Q: What does r²SCAN with HSE06 band edges give for O-site F in Sr3WO6 [R-3, no. 148] (site 18f at 0.03 0.18 0.41, in the growth that favours it most) (remark: further charges may be stable)?
A: The defect formation energy with EF halfway between the VBM and CBM is -0.52 eV.

Task: estimate the r²SCAN with HSE06 band edges result for Mg-site Sc in anti-bixbyite Mg3P2 (in the growth that favours it most) (remark: further charges may be stable).
Answer: defect formation energy with EF halfway between the VBM and CBM 0.17 eV

Q: What does r²SCAN with HSE06 band edges give for Lu-site Zr in CaLu2O4 [Pnma, no. 62] (site 4c at 0.08 0.25 0.89, in the growth that favours it most) (remark: further charges may be stable)?
A: The defect formation energy with EF halfway between the VBM and CBM is -1.57 eV.

Q: What does r²SCAN+rVV10 with HSE06 band edges give for Mo-site Ta in 3R-MoTe2 (in the growth that favours it most)?
A: The defect formation energy with EF halfway between the VBM and CBM is -0.19 eV.